## Pd6PtAg (Fm-3m)
r²SCAN results
calculated band gap: 0.00 eV

## TiCrB4 (P6/mmm)
r²SCAN results
μ0M: 0.47 T
Fermi-level spin polarization: 61 %